Simulation summary

clean (110) surface of tungsten, surface W atom (bonded to 10 W, and to C of the adsorbate; level with the adsorbate-free surface's top heavy atom; one of 2 alike) beside the adsorbed product of the step AlMe2* → AlMe* + Me* (earlier: AlMe3 monomer dissociates at its bond to Me), coverage 0.88 per nm² by r2SCAN+rVV10 (remark: the product may have lower forms) -> minimum W–W bond length 2.68 Å, longest W–W bond 3.17 Å, d(W–C_ads) 2.27 Å